DFT results

La₂FeNiGa₄ [Amm2], +2.4% isotropic strain within the (001) plane
functional: PBE
largest Ga–ligand distance in the first coordination shell: 2.627 Å
out-of-plane strain normal to (001): -1.526 %

GaAl₂P₃ [Cc], +2.4% isotropic strain within the (010) plane
functional: PBE
largest Ga–ligand distance in the first coordination shell: 2.434 Å
out-of-plane strain normal to (010): -1.230 %

Ga₃PAsSb [Imm2], +1% isotropic strain within the (001) plane
functional: PBEsol
largest Ga–ligand distance in the first coordination shell: 2.597 Å
out-of-plane strain normal to (001): -0.921 %

GaAl₄P₅ [Imm2], under 0.5 GPa
functional: PBEsol
largest Ga–ligand distance in the first coordination shell: 2.358 Å
ΔV/V: -0.566 %

GaAlO3 [Cm], -4.5% biaxial strain in the (001) plane
functional: PBEsol
largest Ga–ligand distance in the first coordination shell: 2.017 Å
out-of-plane strain normal to (001): 3.566 %

Ga₃As₂Sb [Imm2], +1.5% isotropic strain within the (001) plane
functional: PBEsol
largest Ga–ligand distance in the first coordination shell: 2.652 Å
out-of-plane strain normal to (001): -1.364 %